Calculated properties

[r2SCAN meta-GGA] monoclinic Ba4SbI5 in C2/m, No. 12: mean electron effective mass = 0.48 m_e
[HSE06 hybrid DFT] monoclinic Mg4Ga2BiSbN8 in Pm, No. 6: mean electron effective mass = 0.20 m_e
[r2SCAN meta-GGA] monoclinic BeZn2Te2Se in Cm, No. 8: mean electron effective mass = 0.18 m_e
[DFT-LDA] monoclinic InSbS3 in C2/m, No. 12, 2D sheet, 1L nanosheet (remark: doubtful: the result may have an error that comes from the set-up or the analysis): mean electron effective mass = 0.32 m_e
[DFT-LDA] InSbS in C2/m, sheet, 2 layers: mean electron effective mass = 0.18 m_e
[BEEF-vdW] rhombohedral Ba3Lu4O9 in R32, No. 155: mean electron effective mass = 0.52 m_e
[revTPSS] BaSiO3 in R-3m: mean electron effective mass = 0.40 m_e
[AK13] Pb4TeSO10 in Cm: mean electron effective mass = 0.73 m_e